- InGaZnO4 in a low-density amorphous state at 4.75 g/cm³, O atom (bonded to 1 Ga and 2 Zn; 3.47 Å from the defect) at interstitial H (charge -1; as a hydroxyl; nearest metals Ga at 2.3 Å, Zn at 2.5 Å, Ga at 2.7 Å, Ga at 2.8 Å and Zn at 3.0 Å): r²SCAN (remark: not checked against measurements; a learned potential made the glass; it may ionize in a larger cell; metals trap two of the electrons, and in HSE06 such forms are almost never as stable as charge +1; includes a lasting rearrangement of the glass; without the cell's charged background, about 0.2 eV higher per unit of positive charge; with the core hole its sign may differ) O 1s binding energy shift in the initial-state approximation, relative to the O mean in the pristine film -0.64 eV, initial-state ΔBE(O 1s) vs. the same atom without the defect -0.29 eV